First-principles data

W (Im$\bar{3}$m, #229) (pulled along [100] under a steady isostatic pressure of 4 GPa, otherwise free to deform, stress and strain zeroed after pressurization) was studied in r2SCAN, where its volume change at 15% tensile strain equals 5.0 %, its volume change at 17.5% tensile strain equals 5.3 % and its volume change at 20% tensile strain equals 5.2 %. Within r2SCAN, HfO$_{2}$ (P2$_{1}$/c, #14) (baddeleyite-type, a < b < c setting, β = 100°, uniaxial strain ⊥ (100), no lateral cell relaxation) is found to have a volume change at 1.2% tensile strain of 1.2 %, a volume change at 3% tensile strain of 3.0 %, a volume change at 6% tensile strain of 6.0 % and a volume change at 9% tensile strain of 9.0 %. Within r2SCAN, SiO2 (P3121) (α-quartz structure, in uniaxial strain normal to (0001), lateral lattice held) (remark: past the peak, where the crystal may have given way) is found to have a volume change at 43.5% tensile strain of 43.5 %. Within r2SCAN, Ir (Fm$\bar{3}$m, #225) (shear plane (001), shear direction [100], remaining stresses zero) (remark: past the first instability in r2SCAN) is found to have a volume strain ε$_{V}$ under 12.2% applied shear strain of 1.5 %, a volume strain ε$_{V}$ under 14% applied shear strain of 1.9 %, a volume strain ε$_{V}$ under 15.8% applied shear strain of 2.3 % and a volume strain ε$_{V}$ under 17.5% applied shear strain of 2.7 %. Within r2SCAN, Cu (Fm$\bar{3}$m, #225) (shear plane (001), shear direction [110], remaining stresses zero) (remark: past the first instability in r2SCAN) is found to have a volume strain ε$_{V}$ under 17.5% applied shear strain of 2.2 %, a volume strain ε$_{V}$ under 21% applied shear strain of 2.9 %, a volume strain ε$_{V}$ under 24.5% applied shear strain of 3.6 % and a volume strain ε$_{V}$ under 28% applied shear strain of 4.3 %. Within r2SCAN, RuAl (Pm-3m) (in shear on (112) along [-1-11], other stresses relaxed) is found to have a volume strain ε$_{V}$ under 21% applied shear strain of 1.6 %. CoSi$_{2}$ (Fm$\bar{3}$m, #225) (CaF2-type, under uniaxial tensile stress along [111]) was studied in r2SCAN, where its volume change at 1% tensile strain equals 0.4 %, its volume change at 2.5% tensile strain equals 1.1 %, its volume change at 5% tensile strain equals 2.1 %, its volume change at 7.5% tensile strain equals 2.8 % and its volume change at 8.8% tensile strain equals 3.1 %. Within r2SCAN, MoSi$_{2}$ (I4/mmm, #139) (C11b crystal, equal tensile stress in all directions) is found to have a relative volume change at 0.8% mean linear strain of 2.4 %, a relative volume change at 2% mean linear strain of 6.1 %, a relative volume change at 4% mean linear strain of 12.5 %, a relative volume change at 6% mean linear strain of 19.1 %, a relative volume change at 8% mean linear strain of 26.0 % and a relative volume change at 10% mean linear strain of 33.1 %. Within r2SCAN, LiTaO3 (R3c) (LiNbO3-type structure, in uniaxial strain normal to (10-10), lateral lattice held) is found to have a volume change at 1.2% tensile strain of 1.2 %, a volume change at 3% tensile strain of 3.0 %, a volume change at 6% tensile strain of 6.0 %, a volume change at 7.5% tensile strain of 7.5 %, a volume change at 8.1% tensile strain of 8.1 % and a volume change at 8.6% tensile strain of 8.6 %. TiN (Fm-3m) (in tension along [100], other stresses relaxed) was studied in r2SCAN, where its volume change at 1% tensile strain equals 0.7 %, its volume change at 2.5% tensile strain equals 1.6 %, its volume change at 5% tensile strain equals 3.3 % and its volume change at 7.5% tensile strain equals 5.1 %. A periodically ordered alloy containing 1 Te_Si per 16 Si lattice sites in Si (Fd$\bar{3}$m, #227) (electrically neutral F$\bar{4}$3m cell of Si$_{15}$Te, shear loading along [11$\bar{2}$] on (111), fully relaxed apart from the imposed shear) was studied in r2SCAN, where its volume strain ε$_{V}$ under 17.5% applied shear strain equals -1.0 %, its volume strain ε$_{V}$ under 21% applied shear strain equals -1.5 %, its volume strain ε$_{V}$ under 24.5% applied shear strain equals -2.1 %, its volume strain ε$_{V}$ under 28% applied shear strain equals -2.6 %, its volume strain ε$_{V}$ under 31.5% applied shear strain equals -3.4 % and its volume strain ε$_{V}$ under 35% applied shear strain equals -4.2 %. InP (F$\bar{4}$3m, #216) (stretched along [100] with all other stress components relaxed to a constant 2 GPa hydrostatic tension, stress and strain in excess of their hydrostatic values) was studied in r2SCAN, where its volume change at 1% tensile strain equals 0.4 %, its volume change at 2.5% tensile strain equals 0.9 %, its volume change at 5% tensile strain equals 1.8 %, its volume change at 7.5% tensile strain equals 2.8 %, its volume change at 10% tensile strain equals 4.0 % and its volume change at 12.5% tensile strain equals 5.2 %.